Simulation summary

Na at the Cu(111)/TiN(111) coincidence interface with N-terminated TiN, solute coverage 1 atom per 0.66 nm², 4:3 coincidence cell, 30° rotation, TiN strained -2.4% and -2.4% / r2SCAN (remark: not checked against measurements; an idealized interface, with no sites tried inside the TiN; the two sides sheared, so it depends on the coverage) / ΔE_seg (free surface) for a solute moving from a bulk Cu substitutional site onto the Cu fracture surface, negative if bound -2.59 eV